First-principles data

r²SCAN+rVV10 run on SnVO7P [No. 2] finished: mass per unit volume = 3.46 g/cc, decomposition energy ΔEd (compound minus competing phases) = 12 meV atom⁻¹, cohesive energy = 5.50 eV per atom
PBEsol run on TiGeSi [No. 63] finished: mass per unit volume = 5.56 g/cc, decomposition energy ΔEd (compound minus competing phases) = 5 meV atom⁻¹, DOS at the Fermi level = 0.25 per eV per atom
r2SCAN run on Sc5Hf2B13 [Pm], (112) surface finished: surface energy σ = 2.35 J m-2
PBEsol run on Bi2InRh2 [No. 164] finished: incompressibility = 84 GPa